Computed values

formula & space group & system & experiment & method & remark & result \\
\hline
hexagonal tungsten silicide & - & under uniaxial strain of -1% in the [0001] direction & - & LDA & - & strain energy 1.601 meV atom⁻¹; σ (uniaxial, tension positive) -3.732 GPa \\
Mn3B4 & Immm & -1% biaxial strain in the (010) plane & unstrained Mn3B4 (Immm): band gap = 0 eV (metallic, no gap) & PBEsol & - & theoretical band-gap energy 0.0 eV \\
Al₄Co₃Fe & P4/mmm, #123 & - & - & MACE-MPA-0 (machine-learned potential) & - & formation enthalpy -0.5 eV per atom \\
HfS₂Se₂Ta & - & 2D form, isotropic in-plane strain of +4.8% & - & r2SCAN+SOC & - & density of electronic states g(E) within roughly 0.2 eV on either side of the Fermi level 0.519 states/eV per atom \\
B2 AuTi & - & - & - & HSEsol & doubtful & net magnetization 0.7 μB per atom \\
Rh5Zn4Al & P4/mmm & - & - & PBEsol & - & V/N 13 Å³/atom \\
Ba2Pd2SeS3 & Ima2 & - & - & optB88-vdW & doubtful: it includes the strain energy of another functional's geometry & energy relative to the ordered Pm structure -0.562 meV atom⁻¹ \\
Mn₂NiPd₃ & C2/m, #12 & under uniaxial strain of -2.4% in the [010] direction & - & r2SCAN+SOC & - & net magnetization 1.6 μB per atom \\
CdHg₂Te₃ & I4/mmm, #139 & - & - & SevenNet-0 (machine-learned potential) & - & V/N 29 Å³/atom \\
CsRb3P2Br10 & Pmm2 & at 1 GPa & - & HSE06 & - & theoretical min. direct gap 3.335 eV; direction-averaged hole mass mh (harmonic mean) 1.571 m_0 \\
Ba₃O₉Sc₂Zr & P-3m1, #164 & - & - & PBEsol & - & density of electronic states g(E) within roughly 0.4 eV on either side of the Fermi level 0.804 states/eV per atom \\
AuBiIn₂Sn & P3m1, #156 & - & - & LDA & - & formation enthalpy -0.1 eV per atom \\
Ag₂PtTi & P2₁/m, #11 & - & - & r2SCAN & - & V/N 16 Å³/atom \\
AsCs₂F₆Rb & Fm-3m, #225 & - & - & vdW-DF3-opt1 & - & V/N 20 Å³/atom \\
Ag₂GaIn₂Sn₃ & C222, #21 & - & - & r2SCAN & doubtful: the k-mesh, or the interpolation on it, may be too coarse & unit cell dimension a 6.172 Å; lattice parameter b 8.940 Å; c-axis lattice parameter 6.760 Å; ⟨dNN⟩ 3.086 Å; shortest center-to-vertex distance in the Ga coordination polyhedron 3.086 Å; first-shell Ga bond distance (max.) 3.380 Å \\
CaCuTe₂ & P4/mmm, #123 & - & - & HSE06 & - & theoretical band-gap energy 0.0 eV \\
Cu2CrSnSe4 & I-42m & - & - & PBEsol & - & formation enthalpy -0.2 eV per atom \\
Ga₂SSb₂Te₅ & Cm, #8 & - & - & LDA & - & density of electronic states g(E) within roughly 0.2 eV on either side of the Fermi level 0.143 states/eV per atom \\
Sr2AuO2I & R-3m & - & - & vdW-DF & - & theoretical min. direct gap 2.985 eV \\
Cl₃CsGa & Pm-3m, #221 & relaxed from P1 & - & PBEsol & - & bulk modulus B 36 GPa \\
Sc2C3N6 & R-3c & - & - & r2SCAN & - & V/N 14 Å³/atom \\
body-centered cubic vanadium metal & - & - & band gap = 0 eV (a metal, no gap) & PBEsol+DMFT & - & theoretical band-gap energy 0.0 eV \\
AuLaO₈SSe & P3m1, #156 & - & - & PBEsol & - & formation enthalpy -1.4 eV per atom \\
Co3Ni3Cu & Cm & - & - & SevenNet-l3i5 (machine-learned potential) & - & V/N 11 Å³/atom \\